With DFT (PBEsol), we obtain for the band of the torsion of OH bonded to Si (the lower in wavenumber of 2 such; one mode per cell) at the reacting site after the step O-H* + SiMe3(NEt2) → O-SiMe2(NEt2)* + CH4 on α-cristobalite SiO₂(101) surface with 4.9 single silanol groups per nm² (1.6 nm² per periodic cell) (remark: such values missed their lab check in r2SCAN+rVV10; the product may have lower forms; less sure, as it couples to atoms that were held) a harmonic frequency of 710 cm^-1.